Calculations on Ga2PAs (Pmn21) with PBEsol yield an electron effective mass of 0.16 electron masses. With PBEsol, we obtain for SrTi₂GeO₆ (P4/mmm, tetragonal) (pressurized to 4 GPa) a lattice constant a of 3.841 Å, a lattice constant c of 7.672 Å, a density of 5.164 g/cm³, a mean distance to the nearest neighbour of 2.072 Å, a shortest distance from Ti to its first shell of neighbours of 1.893 Å and a longest distance from Ti to its first shell of neighbours of 1.943 Å.